{"compound": "interstitial H in amorphous In-Ga-Zn oxide (In:Ga:Zn = 1:2:1)", "system": "mean over samples, Fermi level at the conduction band minimum, against ½H2", "method": "DD-PBE0", "remark": "a learned potential made the glass; the activation energy is too high, to judge by measurements", "sum of the lowest formation energy and the long-range migration barrier, charge +1 [eV]": 0.95}